ωB97X-D3(BJ) predicts that gaseous In(SiCl3)Cl2⁺ (doublet, cation of: dichloro(trichlorosilyl)indium) has a Hirshfeld partial charge on indium of 0.68 e, a Hirshfeld charge on the trichlorosilyl ligand of 0.51 e, a Hirshfeld charge of each terminal chlorine attached directly to the central indium of -0.10 e, a Hirshfeld spin density on In of 0.22, a Hirshfeld spin population on the trichlorosilyl ligand of 0.58 and a Hirshfeld spin population per terminal Cl on the central In of 0.1.
ωB97X-D3(BJ) gives gaseous InH3(NMe3)⁻ (doublet, in loosely held pieces, anion of: trihydrido(trimethylamine)indium) (remark: the ion is at best metastable) a Hirshfeld partial charge on indium of -0.23 e and a Hirshfeld spin density on In of 0.83.
ωB97X-D3(BJ) gives gaseous In(OEt)3⁻ (doublet, anion of: triethoxoindium) a Hirshfeld partial charge on indium of 0.40 e, a Hirshfeld charge on each ethoxo ligand of -0.46 e, a Hirshfeld spin density on In of 0.73, a lowest Hirshfeld spin population on one ethoxo ligand of 0.08 and a highest Hirshfeld spin population on one ethoxo ligand of 0.10.
ωB97X-D3(BJ) predicts that gaseous InCl2Br (name: bromodichloroindium) has a Hirshfeld partial charge on indium of 0.63 e, a Hirshfeld charge on each Cl atom of -0.23 e and a Hirshfeld partial charge on bromine of -0.17 e.
ωB97X-D3(BJ) predicts that gaseous InH2(SiMe3)⁻ (doublet, anion of: dihydrido(trimethylsilyl)indium) has a Hirshfeld partial charge on indium of -0.18 e, a Hirshfeld charge of each terminal hydrogen attached directly to the central indium of -0.23 e, a Hirshfeld charge on the trimethylsilyl ligand of -0.37 e, a Hirshfeld spin density on In of 0.76, a Hirshfeld spin population per terminal H on the central In of 0.04 and a Hirshfeld spin population on the trimethylsilyl ligand of 0.16.
ωB97X-D3(BJ) gives gaseous InCl2(NHtBu)⁻ (doublet, anion of: (tert-butylamido)dichloroindium) a Hirshfeld partial charge on indium of 0.27 e, a lowest Cl Hirshfeld atomic charge of -0.44 e, a highest q_Hirshfeld among the Cl atoms of -0.42 e, a Hirshfeld charge on the tert-butylamido ligand of -0.41 e, a Hirshfeld spin density on In of 0.70 and a minimum Cl atomic spin population (Hirshfeld) of 0.09.
ωB97X-D3(BJ) predicts that gaseous InCl(NMe3) (name: chloro(trimethylamine)indium) has a Hirshfeld partial charge on indium of 0.22 e, a Hirshfeld partial charge on chlorine of -0.39 e and a Hirshfeld charge on the trimethylamine ligand of 0.17 e.
ωB97X-D3(BJ) predicts that gaseous InBr3(SMe2)⁻ (doublet, anion of: tribromo(dimethyl sulfide)indium) has a Hirshfeld partial charge on indium of 0.22 e, a lowest Br Hirshfeld atomic charge of -0.42 e, a highest q_Hirshfeld among the Br atoms of -0.40 e, a Hirshfeld charge on the dimethyl sulfide ligand of 0.03 e, a Hirshfeld spin density on In of 0.53 and a minimum Br atomic spin population (Hirshfeld) of 0.14.
ωB97X-D3(BJ) gives gaseous InEt3⁺ (doublet, cation of: triethylindium) a Hirshfeld partial charge on indium of 0.73 e, a least positive Hirshfeld charge on one ethyl ligand of 0.01 e, a most positive Hirshfeld charge on one ethyl ligand of 0.26 e, a Hirshfeld spin density on In of 0.14, a lowest Hirshfeld spin population on one ethyl ligand of 0.05 and a highest Hirshfeld spin population on one ethyl ligand of 0.78.
ωB97X-D3(BJ) predicts that gaseous InH(NH3) (name: amminehydridoindium) has a Hirshfeld partial charge on indium of 0.09 e, a Hirshfeld charge on the terminal H atom bonded to the central In of -0.25 e and a Hirshfeld fragment charge of the coordinated ammonia molecule of 0.16 e.
ωB97X-D3(BJ) predicts that gaseous InMe3(PMe3) (name: trimethyl(trimethylphosphine)indium) has a Hirshfeld partial charge on indium of 0.41 e, a stockholder (Hirshfeld) charge on each methyl ligand of -0.24 e and a Hirshfeld charge on the trimethylphosphine ligand of 0.33 e.
ωB97X-D3(BJ) predicts that gaseous InMe2(acac)⁺ (doublet, cation of: (acetylacetonato)dimethylindium) has a Hirshfeld partial charge on indium of 0.68 e, a stockholder (Hirshfeld) charge on each methyl ligand of -0.09 e, a Hirshfeld charge on the 2,4-pentanedionato ligand of 0.49 e, a Hirshfeld spin density on In of 0.01, a Hirshfeld fragment spin population per methyl ligand of 0.01 and a Hirshfeld spin population on the acetylacetonato ligand of 0.98.
ωB97X-D3(BJ) predicts that gaseous InMe2Cl (name: chlorodimethylindium) has a Hirshfeld partial charge on indium of 0.63 e, a stockholder (Hirshfeld) charge on each methyl ligand of -0.15 e and a Hirshfeld partial charge on chlorine of -0.33 e.
ωB97X-D3(BJ) gives gaseous In(dmp)⁺ (doublet, cation of: (3-dimethylaminopropyl)indium) a Hirshfeld partial charge on indium of 0.56 e, a Hirshfeld charge on the 3-dimethylaminopropyl ligand of 0.43 e, a Hirshfeld spin density on In of 0.50 and a Hirshfeld spin population on the 3-dimethylaminopropyl ligand of 0.50.
ωB97X-D3(BJ) predicts that gaseous InH(NMe2)2 (name: bis(dimethylamido)hydridoindium) has a Hirshfeld partial charge on indium of 0.57 e, a Hirshfeld charge on the terminal H atom bonded to the central In of -0.13 e and a q_Hirshfeld per NMe2 ligand of -0.22 e.
ωB97X-D3(BJ) predicts that gaseous InMe3(OH2) (name: aquatrimethylindium) has a Hirshfeld partial charge on indium of 0.51 e, a least positive methyl ligand charge (Hirshfeld) of -0.23 e, a q_max (Hirshfeld, single CH3 ligand) of -0.21 e and a Hirshfeld charge on the aqua ligand of 0.17 e.